First-principles data

F6 La1 Rb3 (space group C2/m) | PBEsol | bulk modulus: 27 GPa
ZnSnAsSb (space group R3m) | PBEsol | bulk modulus: 49 GPa
Ge2 Ir1 Pd1 (space group Pmc21) | PBEsol | bulk modulus: 169 GPa
Au1 Hf1 Sc1 Zn1 (space group P4mm) | PET-OMAD-S (machine-learned potential) | bulk modulus: 109 GPa